LDA predicts that tetragonal GaAgCd₂Te₄ [I4̄2m] has a volume of 31 Å³ per atom.
HSEsol gives tetragonal Pt₃Ti₃Ge₂C [I4̄m2] a calculated Eg of 1.3 eV.